First-principles data

LAK on r²SCAN geometries run on low-density amorphous InGaZnO4 (5.24 g/cm³), Zn atom (bonded to 4 O; 3.47 Å from the defect) at an O vacancy (charge 0; the missing O was bonded to 1 Ga and 2 Zn; nearest metals Zn at 1.4 Å, Zn at 1.6 Å, Ga at 1.6 Å, Zn at 3.5 Å and Ga at 3.6 Å) (remark: such values missed their lab check; a learned potential made the glass) finished: quadrupole coupling C_Q of ⁶⁷Zn = -18.4 MHz